First-principles data

monoclinic Sb$_{2}$AsS$_{2}$ [C2/m], Be$_{\mathrm{As}}$ center, sublattice concentration 1/6 by HSE06+D3(BJ) → computed widest band gap in the vicinity of the Fermi level 0.811 eV